First-principles data

Calculations on the reactant-side complex (gas-phase oxidative addition, Ru(CO)$_{4}$ + HI → RuHI(CO)$_{4}$) (singlet) with PW6B95-D3(BJ)//ωB97X-D3(BJ) (remark: not checked against measurements) yield an enthalpy relative to the separated reactants at 298 K of -44.0 kJ/mol.
With r2SCAN+rVV10, we obtain for the reaction AsH3(g) → AsH2* + H* (dissociative adsorption; AsH2 goes to the In atom and H to the P atom) at the two atoms of one dimer (bare In and bare P) on clean InP(001)-(2×4) with surface heterodimers (2.77 nm² cell) (remark: this method missed its lab check on barriers) a ΔE‡ (from the adsorbed state) of 0.82 eV, a transition-state energy relative to the separated reactants of 0.31 eV and a reverse barrier height E$_{b}$,rev of 1.36 eV.
With HSE06 (relaxed in HSE06), we obtain for vacant O site in amorphous In–Zn oxide (In:Zn = 2:1) (Fermi level at the conduction band minimum, against ½O2) (remark: a learned potential made the glass; not checked against measurements) a standard deviation across samples of the minimum formation energy plus long-range diffusion barrier, charge +2 of 0.14 eV.
Calculations on HfCl4 adsorbed on a full inhibitor layer of butylphosphonic acid (bound by BuPO3H2 + OH* → PC4H10O3* + H2O; 5.4 per nm²), less one molecule per cell, on a-Al$_{2}$O$_{3}$ (7.2 OH/nm²) (1.11 nm² cell, gas at 10 Pa) with transition-state theory on HSE06-D3(BJ)//r2SCAN+rVV10 (remark: not checked against measurements; it binds more strongly between the inhibitors; one patch of a glass that a learned potential made; rates may be too high at low temperature; the reference layer relaxed to a lower form; the slab has a lower form; with estimated vibrations) yield a log10(θ) at adsorption-desorption equilibrium for the intact molecule, 250 °C, reactions ignored of -5.2.
With r2SCAN, we obtain for the point defect B$_{\mathrm{i}}$ in monoclinic HfO$_{2}$ (in its lowest form at each charge) (remark: not checked against measurements) a minimum principal component of the elastic dipole tensor, charge state +1, Fermi level at the valence band maximum (positive for expansion) of 1.8 eV, a middle of the three eigenvalues of the elastic dipole P, charge state q = +1, Fermi level pinned at the VBM, P > 0 for expansion of 8.1 eV and a highest principal component of the elastic dipole tensor, P$_{max}$ (charge state +1, Fermi level at the valence band maximum, positive for expansion of the host) of 9.5 eV.
With scalar-relativistic r2SCAN, we obtain for an isolated pair of neutral Cs and W atoms (lowest electronic state found, head-on collision, by centre-of-mass energy) (remark: not checked against measurements) an internuclear separation at closest approach for E = 300 eV of 1.016 angstrom, an internuclear separation at closest approach for E = 1000 eV of 0.758 angstrom and an internuclear separation at closest approach for E = 3000 eV of 0.558 angstrom.
Calculations on the gas-phase reaction cyclo[C(CH2CH3)CH2CH2CH2CH2CH] → cyclo[C(CH2CH3)CHCH2CH2CHCH] + H2 with CCSD(T)//PBE0-D3(BJ) (remark: the same calculation in ωB97M-V missed its lab check on main-group barriers) yield a single-step activation enthalpy at 298 K of 260.3 kJ/mol.
Calculations on o-ZrO$_{2}$ (Pca2₁, polar) with 1.56% of O sites vacant and uncompensated ((001) film at 0% biaxial strain, Zr32O63 cell) with LDA (remark: not checked against measurements) yield an ε$_{r}$^S (static, mean) of 24.5, a film k value (static, out-of-plane, fixed strain) of 25.5, a mean electronic dielectric constant of 5.78, a clamped static relative permittivity along a (long axis) of 21.5, a low-frequency dielectric constant along [010], clamped cell of 26.6 and a clamped static relative permittivity along the polar axis c of 25.5.
With r2SCAN ΔSCF on r2SCAN+rVV10 geometries, we obtain for an O atom (bonded to C; one of 6 alike) of gaseous dicobalt hexacarbonyl tert-butylacetylene (CCTBA) (isolated molecule) a binding energy E$_{b}$ of the oxygen 1s level with respect to the vacuum level on a scale anchored to one measured peak of 539.49 eV, an O 1s BE shift from O with 2 bonded H neighbors in H$_{2}$O vapor of -0.41 eV, an initial-state component of the O 1s binding energy shift with respect to O coordinated by 2 H atoms in gaseous H$_{2}$O of 2.24 eV and an O 1s final-state shift (screening part only) vs. O bonded to 2 H in H$_{2}$O(g) of -2.65 eV.
With PBE0-D3(BJ)/SMD//B3LYP-D4, we obtain for the oxidation of the Si–Ge bond in the SiGe cluster model SiH(OH)$_{2}$-GeH$_{3}$ by H$_{2}$O$_{2}$ in aqueous solution (3 further explicit waters, etchant at 1 mol/L, multistep oxidation) (remark: this method missed its lab check; the change with temperature is unreliable; ωB97M-V's barriers for Ge and SiGe are far above those from measured etch rates) a log10 k (Eyring, per bond, k in s⁻¹, 80 °C, 1 M etchant) of 0.0.
With PBEsol, we obtain for La-substituted polar orthorhombic Hf$_{0.5}$Zr$_{0.5}$O$_{2}$ with La on 6.25% of cation sites and 1.56% of the O sites vacant to compensate it (clamped to the polar phase's (111) plane at 0% biaxial strain, in its own lowest orientation, one quasi-random Hf15Zr15La2O63 cell) (remark: not checked against measurements) a min(a$_{pc}$, b$_{pc}$, c$_{pc}$) of 5.063 angstrom, an intermediate pseudocubic lattice parameter of 5.107 angstrom and a maximum pseudocubic lattice parameter of 5.267 angstrom.
Calculations on gaseous BaMe2 (name: dimethylbarium) with ωB97M-V//ωB97X-D3(BJ) yield a Ba(6s) character of the attached electron's orbital at the anion's equilibrium geometry of 60 %, a fraction of the relaxed anion's excess-electron orbital outside the occupied free-atom shells of 35 % and a root-mean-square radius of the excess electron's orbital at the optimized anion geometry of 3.9 angstrom.
With r2SCAN+rVV10, we obtain for B-doped layered hexagonal AlN (16.7% of cation sites, layers held flat) (clamped to the wurtzite phase's (0001) plane at -1% biaxial strain, one quasi-random Al40B8N48 cell) an average Bader charge of Al of 2.51 e, an average Bader charge of B of 2.29 e and an average Bader charge of N of -2.48 e.
Calculations on initially bare Ir(111), after adsorbing 15.7 Cl per nm² (0.76 nm² cell) with r2SCAN+rVV10 (remark: a rebuilt layer, which a real surface needn't reach; this method missed its lab check on level shifts) yield an electron work function of 7.30 eV and a work function change relative to the unmodified surface of 1.65 eV.
With r2SCAN+rVV10, we obtain for ClF$_{3}$ on hydroxylated α-quartz SiO$_{2}$(0001) with 9.7 geminal (Q2) silanols per nm² (coverage 0.70 per nm², intact) a shortest bond from adsorbate Cl to surface O of 2.35 angstrom, a length of the shortest O-H···F H-bond, measured from the surface H atom to the acceptor of 1.68 angstrom and a largest change in chlorine-fluorine bond length on adsorption of 0.102 angstrom.
With r2SCAN+rVV10, we obtain for polar orthorhombic (space group No. 29) HfO$_{2}$ co-substituted with Al (12.5% of cation sites) and Ce (6.25% of cation sites) plus compensating O-site vacancies (3.12% of O sites) (stress-free, one quasi-random Hf26Al4Ce2O62 cell) (remark: not checked against measurements) a computed electronic band gap (counting any defect levels) of 1.8 eV.
Calculations on the reaction Hf(NEtMe)4 → HfC12H32N4* (in which the surface's N-Si bond parts; Hf(NEtMe)4 = tetrakis(ethylmethylamido)hafnium) on amorphous Si3N4 with 4.3 NH2 and 4.3 NH per nm² (2.33 nm² cell) with ωB97M-V//r2SCAN+rVV10 (remark: not checked against measurements; its edge-sharing tetrahedra may be unusually reactive; one patch of a glass that a learned potential made; other bonds change too; the slab has a lower form) yield an energy of the adsorbed products relative to the separated reactants, with surface annealing of -2.22 eV.
With r2SCAN, we obtain for hydrogen interstitial (H_i) in a-In-Ga-Zn-O with In:Ga:Zn = 1:1:4 (156-atom sample no. 5, Fermi level at the conduction band minimum, against ½H2) (remark: a learned potential made the glass; the activation energy is too high, to judge by measurements) an E$_{f}$ + E$_{m}$ (lowest formation energy, long-range migration barrier), q = +1 of 0.24 eV.
With r2SCAN+rVV10, we obtain for Ta(NMe2)5 adsorbed on a free monolayer of MoS2 (coverage 0.72 per nm², intact) a total Bader charge summed over the adsorbate atoms, net of nuclear charge of 0.04 e and a vacuum level shift upon adsorption of -0.45 eV.
Calculations on dissociative ionization of gaseous MoO$_{2}$(NH$_{2}$) to MoO$_{2}$⁺ + NH$_{2}$ + 2e⁻ by electron impact with ωB97M-V//ωB97X-D3(BJ) (remark: not checked against measurements) yield a thermochemical reaction threshold ΔE(0 K) of 12.82 eV.
Calculations on the reaction CoCl2* + SiI3* → CoCl* + SiClI3* on Co/Si-terminated CoSi(100) with rev-vdW-DF2 (remark: this method missed its lab check; only an estimate, as no saddle converged; further bonds break past the saddle) yield a reaction barrier referenced to the separately adsorbed reactants of 0.68 eV.
Calculations on the aqueous cleavage of the Al-N bond of [Al(OH)3-NH2]⁻ (a cluster model of AlN in an alkali) by HF with H3O⁺ (3 further explicit waters, etchant at 1 mol/L, its parts already together, a path on which the metal first binds the new group) with r2SCAN-D4/SMD//B3LYP-D4 (remark: this method missed its lab check; includes the metal's uptake of water; the metal may hold too few waters) yield a free energy of the pre-reaction complex with respect to the isolated reactants at 25 °C of -135.5 kJ/mol, a free energy of TS1 with respect to the isolated reactants at 25 °C (Al–F formation with 3 H transfers) of -115.4 kJ/mol, a relative Gibbs energy ΔG of the intermediate (bond uncleaved, incoming non-water group bound to the metal, 25 °C, separated reactants as zero) of -173.5 kJ/mol, a G(TS2) − G(separated reactants) for the Al–N bond-breaking step at 25 °C of -145.0 kJ/mol and a product-complex free energy at 25 °C, referenced to the free reactants of -186.8 kJ/mol.
With r2SCAN, we obtain for yttrium and fluorine co-doped monoclinic ZrO$_{2}$ (P21/c) with cation-site and anion-site dopant fractions of 3.12% and 1.56% respectively (stress-free, one quasi-random Zr31YO63F cell) (remark: not checked against measurements) a mean electronic dielectric constant of 4.79.
With DD-PBE0 on HSE06 geometries, we obtain for the point defect N$_{\mathrm{i}}$ in hafnium zirconium oxide (HfZrO$_{4}$) in Pc (polar orthorhombic phase, Hf and Zr in alternate (001) planes, charge +2, spin 1/2, about C1 symmetry, nucleus: Hf with 7 O at 1.97 to 2.27 Å and 1 N at 2.37 Å, 2.37 Å from the atom with the most spin) a spin density integrated over the atom's Voronoi cell of 0.015 electrons.
With PBEsol ΔSCF on r2SCAN+rVV10 geometries, we obtain for a surface Zn atom (bonded to 3 O, and to Cl of the adsorbate; 1.7 Å below the adsorbate-free surface's top heavy atom) beside intact adsorbed HfCl4 on bare amorphous InGaZnO4 (coverage 0.86 per nm²) (remark: its lab check passed, but had no case like this; one small patch, and a learned potential made the glass; its calibration, in a metal, may not carry over) a Zn 2p3/2 core-level binding energy (CLBE, from the surface's pre-adsorption vacuum level, aligned to one measured peak) of 1027.55 eV.
With r2SCAN, we obtain for a Zn atom (bonded to 4 O; 3.12 Å from the defect) at an O vacancy holding one H (charge -1; as H on metal; the missing O was bonded to 4 Zn; nearest metals Zn at 1.8 Å, Zn at 1.9 Å, Zn at 2.1 Å, Zn at 2.7 Å and Zn at 3.1 Å) in amorphous In-Zn oxide (In:Zn = 1:5) (remark: such values missed their lab check; a learned potential made the glass; it may ionize in a larger cell; metals trap two of the electrons, and in HSE06 such forms are almost never as stable as charge +1) a nuclear quadrupole coupling constant C_Q of ⁶⁷Zn of 14.5 MHz and a quadrupolar asymmetry of 0.46.
With r2SCAN+rVV10, we obtain for Al$_{0.67}$Sc$_{0.33}$N (wurtzite), Ga content 8.33% of cation sites (stress-free, one quasi-random Al28Sc16Ga4N48 cell, single domain) (remark: not checked against measurements) a piezoelectric modulus e$_{33}$ of 2.46 C/m², a piezoelectric modulus e$_{31}$ of -0.73 C/m², a piezoelectric modulus e$_{15}$ of -0.25 C/m² and an effective e$_{31}$ of a clamped film of -2.28 C/m².
With PBEsol, we obtain for a single Au atom adsorbed on Ag(111) (remark: the same calculation in r2SCAN+rVV10 missed its lab check on barriers) a surface migration energy by the hopping mechanism, easiest direction of 0.089 eV.
With r2SCAN, we obtain for interstitial N at the metastable form of the coincidence interface of Al-terminated θ-CuAl2(001) with Ta-terminated WC-type TaN(0001) (most stable interstitial site, one solute atom per 1.08 nm², matched at 3:15 surface cells, rotated by 15°, TaN strained by 0.1% and -3.7%) (remark: not checked against measurements; an idealized interface, with no sites tried inside the TaN; the clean interface may be only metastable) a segregation energy, E$_{seg}$, with the solute at an interstitial site in bulk CuAl$_{2}$ as reference (negative for attraction) of -0.41 eV.
Calculations on a free-standing (100)-cut membrane of rutile-structured SnO$_{2}$ (P42/mnm) comprising 10 cationic layers (bare) with one-shot HSE06 on r2SCAN+rVV10 orbitals and geometries (remark: this method missed its lab check; the k-mesh can miss a band edge) yield an ionisation energy from the bulk band edge (mean of both faces) of 9.25 eV.
With r2SCAN, we obtain for Sr-substituted m-phase HfO$_{2}$ (P21/c) with a Sr cation fraction of 6.25% and a compensating O-vacancy fraction of 3.12% (clamped to the polar phase's (111) plane at 0% biaxial strain, in its own lowest orientation, one quasi-random Hf30Sr2O62 cell) (remark: not checked against measurements; the monoclinic phase is strongly distorted) a min(a$_{pc}$, b$_{pc}$, c$_{pc}$) of 5.096 angstrom, an intermediate pseudocubic lattice parameter of 5.194 angstrom and a maximum pseudocubic lattice parameter of 5.412 angstrom.
With r2SCAN+rVV10 with HSE06 band edges, we obtain for the point defect Fe$_{\mathrm{i}}$ in 2H-WSe$_{2}$ (in the growth that favours it most, with chemical potentials relative to the elements of 0 eV for Fe) (remark: a lower state may be missing; not checked against measurements) a defect formation energy at the valence band maximum (q = +2) of 1.77 eV, a defect formation energy at the valence band maximum (q = +1) of 1.74 eV, a defect formation energy at the valence band maximum (q = 0) of 2.77 eV, a defect formation energy at the valence band maximum (q = -1) of 4.13 eV and a defect formation enthalpy with the Fermi energy at midgap of 2.49 eV.